| Formula | Symmetry | Case | Method | Remark | Result |
|---|---|---|---|---|---|
| PdBr3 | C2/m | isolated sheet, 1 layer | optB88-vdW | doubtful | cleavage energy E_cl 0.40 J/m2 |
| BaPtAs2O8 | C2/m | - | hybrid DFT (HSE06) | - | a-axis lattice constant 8.227 Å; lattice parameter b 5.419 Å; lattice parameter c 7.912 Å |
| PtPdS4 | C2/m | - | HSE06+D3(BJ) | - | calculated widest band gap in the vicinity of the Fermi level 1.079 eV; calculated HOMO-LUMO gap 1.079 eV |
| SrPdP | I41md | (100) face, 10.5 Å film | DFT (r2SCAN) | - | specific surface energy 1.10 J/m2 |
| Ba4HfSnRu2O12 | R-3m | - | N12 | doubtful: it includes the strain energy of another functional's geometry | E_f -2.22 eV per atom |
| CuNiO2 | C2/m | (100) face, 12.1 Å film | TASK | doubtful | work function Φ 4.15 eV |
| Mg4AlSn | P4/mmm | (101) face, 15.4 Å film | DFT (r2SCAN) | - | mean nearest-neighbor separation 2.842 Å; height difference between the highest and lowest nuclei in the film 12.95 Å; shortest nearest-neighbor distance 2.771 Å |
| YFe4Ni8 | C2/m | - | HISS | - | DOS within ~0.4 eV of E_F 0.157 states/eV per atom; spin polarisation near the Fermi level 45.92 %; largest local spin magnetic moment μ_spin 3.430 μ_B |
| Ti2MnCo6As6 | R-3 | - | DFT (r2SCAN) | - | E_f -0.34 eV per atom |
| Co4AgAl5 | P4/mmm | - | r2SCAN+rVV10 | - | calculated E_g 0.00 eV |
| Ba2Sc2O5 | Pbam | S substituting for O (site 2 of 3), 1 in 20 | MACE-MPA-0 (machine-learned potential) | - | energy of substitution 3.23 eV |
| CuGeO3 | C2/m | sheet, 1 layer | rVV10 | not the ground state | net magnetization 0.20 μB/atom |
| TaMo10 | C2/m | (100) face, 5.6 Å film | DFT-PBEsol | - | work function Φ 3.82 eV |
| Ir2RhAl8 | Immm | (001) face, 17.1 Å film | DFT-PBEsol | - | DOS within ~0.2 eV of E_F 0.317 states/eV per atom |
| Ru2RhAl3 | P4/mmm | - | hybrid DFT (HSE06) | - | DOS within ~0.2 eV of E_F 0.362 states/eV per atom |
| ZrS | - | (100) film, about 9 Å thick, with Te for the outermost S | DFT-PBEsol | - | DOS within ~0.2 eV of E_F 0.783 states/eV per atom |
| Na2CdSnBr6 | R3 | neutral point defect Vac_Br (site 2 of 2), 30-atom cell | hybrid DFT (HSE06) | - | calculated widest band gap in the vicinity of the Fermi level 1.967 eV; calculated HOMO-LUMO gap 0.595 eV; total magnetic moment per cell 1 μ_B; largest local spin magnetic moment μ_spin 0.393 μ_B |
| HfPdTe4 | P-3m1 | - | rVV10 | doubtful | DOS within ~0.4 eV of E_F 0.447 states/eV per atom |
| GeS2 | I-42d | point defect Bi_S, 1 in 20 | hybrid DFT (HSE06) | - | a-axis lattice constant 5.760 Å; lattice parameter c 9.179 Å; mean distance between the dopant and its 2 nearest neighbours 2.714 Å; ΔV/V (per-atom volumes) 2.796 % |
| Y2GeMoO8 | I-4 | - | r2SCAN+D3(BJ) | - | E_f -2.95 eV per atom |
| SrCuSF | P4/nmm | point defect Br_F, 1 in 8 | SCAN+rVV10 | doubtful: it includes the strain energy of another functional's geometry | energy of substitution 4.99 eV |
| AuI | C2/m | isolated sheet, 1 layer | DFT (LDA) | - | electron affinity χ 3.08 eV |
| Sr2CdO3 | Immm | neutral point defect Vac_O (site 2 of 2), 30-atom cell, from the pure elements | DFT (r2SCAN) | - | ΔE_f 4.86 eV |
| Rh2AgAu3Zn6 | I4mm | - | AM05 | doubtful: it includes the strain energy of another functional's geometry | ΔH_mix relative to RhAu2Zn3 (P4/mmm) and RhAg2Zn3 (P4/mmm) -6.454 meV per atom |